Calculated properties

1. AlB2-type TiB2 in P6/mmm: DFT-PBE bulk modulus K 255 GPa [experiment: bulk modulus = 251 GPa (298 K, adiabatic)]
2. KSnP in P6_3mc: DFT-PBEsol bulk modulus K 31 GPa
3. gamma-TiAl in P4/mmm: DFT-PBEsol bulk modulus K 121 GPa [experiment: TiAl (γ, P4/mmm): bulk modulus = 111 GPa]
4. CrMo in Pm-3m: PET-OMAD-S (machine-learned potential) bulk modulus K 256 GPa
5. Heusler TiCu2Al, under 16 GPa pressure: DFT-PBEsol bulk modulus K 215 GPa
6. antifluorite disodium selenide, under 2 GPa pressure: DFT-PBEsol bulk modulus K 34 GPa
7. In2GaN3 in P-3m1: DFT-PBEsol bulk modulus K 191 GPa
8. HfWC in P3m1: DFT-r2SCAN bulk modulus K 250 GPa
9. rhombohedral tetraaluminium tricarbide, +0.5% equibiaxial strain in (0001): DFT-PBEsol bulk modulus K 160 GPa [experiment: unstrained Al4C3 (R-3m): bulk modulus = 233 GPa]
10. pyrite-type ruthenium diselenide, under 4.5 GPa pressure: PET-OMAD-S (machine-learned potential) bulk modulus K 168 GPa
11. ZrTaGe2 in R-3m: DFT-r2SCAN bulk modulus K 138 GPa
12. La3ZnAg2 in P-3m1: PET-OMAD-S (machine-learned potential) bulk modulus K 52 GPa